Computed values

Compound; System; Functional; Smallest Mo–O bond length to a hydroxido ligand [angstrom]; Maximum Mo–O bond length to a hydroxide ligand [angstrom]; min. Mo–water bond length [angstrom]; Longest Mo–OH2 bond length [angstrom]
aqueous [Mo(OH)4(H2O)2]; distorted octahedral, triplet; B3LYP-D4/C-PCM with no outer waters; 1.922; 2.004; 2.243; 2.336